Computed values

calcium–cobalt neutral-atom pair in isolation, lowest electronic state found, head-on collision, by centre-of-mass energy
functional: scalar-relativistic MP2
remark: not checked against measurements; far from CCSD(T), as second order isn't enough
distance of closest approach (at 3 eV): 1.388 Å
distance of closest approach (at 10 eV): 1.266 Å
distance of closest approach (at 30 eV): 1.111 Å

arsenic–osmium neutral-atom pair in isolation, lowest electronic state found, head-on collision, by centre-of-mass energy
functional: scalar-relativistic r2SCAN
remark: not checked against measurements; lacks spin-orbit coupling, which matters here
distance of closest approach (at 1 eV): 1.732 Å
distance of closest approach (at 3 eV): 1.679 Å
distance of closest approach (at 10 eV): 1.559 Å
distance of closest approach (at 30 eV): 1.384 Å
distance of closest approach (at 100 eV): 1.139 Å
distance of closest approach (at 300 eV): 0.906 Å

rhodium–tungsten neutral-atom pair in isolation, lowest electronic state found, head-on collision, by centre-of-mass energy
functional: scalar-relativistic PBE0
remark: not checked against measurements
distance of closest approach (at 300 eV): 0.946 Å
distance of closest approach (at 1000 eV): 0.721 Å
distance of closest approach (at 3000 eV): 0.531 Å

an isolated pair of neutral Cd and Xe atoms, lowest electronic state found, head-on collision, by centre-of-mass energy
functional: scalar-relativistic CCSD(T)
remark: not checked against measurements
distance of closest approach (at 1 eV): 2.717 Å
distance of closest approach (at 3 eV): 2.319 Å
distance of closest approach (at 10 eV): 1.914 Å
distance of closest approach (at 30 eV): 1.583 Å
distance of closest approach (at 100 eV): 1.259 Å
distance of closest approach (at 300 eV): 1.002 Å

yttrium–xenon neutral-atom pair in isolation, lowest electronic state found, head-on collision, by centre-of-mass energy
functional: scalar-relativistic MP2
remark: not checked against measurements
distance of closest approach (at 1 eV): 2.688 Å
distance of closest approach (at 3 eV): 2.349 Å
distance of closest approach (at 30 eV): 1.646 Å
distance of closest approach (at 100 eV): 1.287 Å
distance of closest approach (at 300 eV): 0.977 Å
distance of closest approach (at 1000 eV): 0.707 Å

niobium–ruthenium neutral-atom pair in isolation, lowest electronic state found, head-on collision, by centre-of-mass energy
functional: scalar-relativistic PBE0
remark: not checked against measurements
distance of closest approach (at 1000 eV): 0.674 Å
distance of closest approach (at 3000 eV): 0.478 Å

fluorine–vanadium neutral-atom pair in isolation, lowest electronic state found, head-on collision, by centre-of-mass energy
functional: scalar-relativistic LDA
remark: not checked against measurements
distance of closest approach (at 1000 eV): 0.3821 Å
distance of closest approach (at 3000 eV): 0.2363 Å

aluminum–gold neutral-atom pair in isolation, lowest electronic state found, head-on collision, by centre-of-mass energy
functional: scalar-relativistic CCSD(T)
remark: not checked against measurements
distance of closest approach (at 1 eV): 1.749 Å
distance of closest approach (at 3 eV): 1.674 Å
distance of closest approach (at 10 eV): 1.515 Å
distance of closest approach (at 30 eV): 1.305 Å
distance of closest approach (at 100 eV): 1.048 Å
distance of closest approach (at 300 eV): 0.806 Å

chlorine–lutetium neutral-atom pair in isolation, lowest electronic state found, head-on collision, by centre-of-mass energy
functional: scalar-relativistic CCSD(T)
remark: not checked against measurements
distance of closest approach (at 1 eV): 1.738 Å
distance of closest approach (at 3 eV): 1.682 Å
distance of closest approach (at 10 eV): 1.546 Å
distance of closest approach (at 30 eV): 1.337 Å
distance of closest approach (at 300 eV): 0.816 Å
distance of closest approach (at 1000 eV): 0.581 Å

an isolated pair of neutral Be and Si atoms, lowest electronic state found, head-on collision, by centre-of-mass energy
functional: scalar-relativistic r2SCAN
remark: not checked against measurements
distance of closest approach (at 1000 eV): 0.2403 Å
distance of closest approach (at 3000 eV): 0.1273 Å

bromine–cadmium neutral-atom pair in isolation, lowest electronic state found, head-on collision, by centre-of-mass energy
functional: scalar-relativistic PBE0
remark: not checked against measurements
distance of closest approach (at 1 eV): 1.957 Å
distance of closest approach (at 3 eV): 1.853 Å
distance of closest approach (at 10 eV): 1.656 Å
distance of closest approach (at 30 eV): 1.420 Å
distance of closest approach (at 100 eV): 1.142 Å
distance of closest approach (at 300 eV): 0.907 Å

potassium–arsenic neutral-atom pair in isolation, lowest electronic state found, head-on collision, by centre-of-mass energy
functional: scalar-relativistic Hartree-Fock
remark: not checked against measurements
distance of closest approach (at 1000 eV): 0.528 Å
distance of closest approach (at 3000 eV): 0.3561 Å